First-principles data

[PBEsol] NbIrAgAl (F-43m): N(E) within ~0.2 eV of E_F = 0.424 states/eV per atom, average v_F = 1.874 10⁵ m/s
[AM05] BaS2 (barium disulfide) (Immm), +3.6% biaxial strain in the (010) plane: min. optical phonon freq. at Γ (imag. as negative) = 95.44 cm^-1
[r2SCAN] Ba2InPO6 (Fm-3m), +2.25% biaxial strain in the (001) plane: min. optical phonon freq. at Γ (imag. as negative) = 132.2 cm^-1
[PBEsol] PbRuTeO6 (P312), at 2.5 GPa: cell volume per atom = 14 Å³ per atom